Computed values

When La5Ag4 (space group #12) is calculated with r2SCAN+D3(BJ)+SOC, the DOS within ~0.2 eV of EF is 1.158 states/eV per atom.

We ran LDA on the (001) face of Hf2RuAu6 (space group #12) (d_slab = 18.5 Å) (remark: doubtful: it includes the strain energy of another functional's geometry) and found that its surface energy γ is 2.11 J m⁻².

When the (001) face of Ti2TaNb3 (space group #2) (d_slab = 13.8 Å) is calculated with HSE06, the calculated band-gap energy is 0.00 eV.

We ran r2SCAN+rVV10 on a neutral Se antisite on the Te site (site 1 of 3) in Pt3SSe2Te3 (space group #8) (supercell size: 27 atoms) and found that its DOS within ~0.4 eV of EF is 0.267 states/eV per atom.

When the (100) face of Pd3Zn2O8 (space group #12) (d_slab = 9.4 Å) is calculated with HSE06, the electron affinity (EA) is 4.78 eV.

When the (100) face of YPtAu2 (space group #139) (d_slab = 8.1 Å) is calculated with SOGGA, the work function φ is 4.34 eV.

We ran optB88-vdW on MnFePt6Ni (space group #42) and found that its calculated band-gap energy is 0.00 eV.

We ran r²SCAN on the (11-20) surface of CoAg3Cu2 (space group P3m1) (6.8 Å film) and found that its average distance from each atom to its closest neighbor is 2.534 Å, its z_max − z_min of the slab's atomic positions is 5.783 Å and its minimum distance between any two atoms is 2.256 Å.

When the neutral Mn vacancy in Rb3Mn2Br7 (space group #139) (pure-element reservoirs, 24-atom supercell) is calculated with r²SCAN (remark: not the ground state), the formation enthalpy is 3.24 eV.

When Ti2ZnAl2Ga (space group P2/m) is calculated with HSE06, the calculated band-gap energy is 0.00 eV.

When Ag2HgGeSSe3 (space group #8) is calculated with HISS, the calculated band-gap energy is 1.07 eV.

We ran r²SCAN on the (100) surface of Ca4Zn3In (space group I4/mmm) (7.8 Å film) and found that its average distance from each atom to its closest neighbor is 3.137 Å, its z_max − z_min of the slab's atomic positions is 5.501 Å and its minimum distance between any two atoms is 3.026 Å.